| compound | space group | system | method | computed band gap [eV] | measured |
|---|---|---|---|---|---|
| chalcopyrite ZnGeP2 | I-42d | (110) surface, 3.9 Å film | HSE06 | 2.04 | bulk ZnGeP2 (chalcopyrite, I-42d): band gap 2.2 eV (298 K) |